crystal; symmetry; system; method; theoretical largest energy gap near the Fermi level [eV]; theoretical E_LUMO − E_HOMO [eV]
Sn2Ge5Si5; P-4m2; neutral Ge_Si (next to 4 Sn), 48-site supercell; HSE06; 0.769; 0.769